DFT results

Compound & Space group & System & Method & Remark & Result \\
\hline
L12 CrPt$_3$ & Pm$\bar{3}$m & In$_{\mathrm{Cr}}$ center, 1-in-8 replacement & EV93 & doubtful & net spin moment of the cell 19.12 μB \\
HgGeSe & Pmn2$_1$ & (100) facet, 11.6 Å thick & HISS & - & calculated smallest direct gap 0.782 eV \\